* Bi1 In1 S3 [Pnma, no. 62], sulfur monovacancy, crystallographic site 4c, frac. coords. [0.5, 0.25, 0.12]: r2SCAN+rVV10 with HSE06 band edges (remark: further charges may be stable) charge-state transition level (+2/0) referenced to the VBM 1.78 eV, charge-state transition level (+2/0) under the CBM 0.39 eV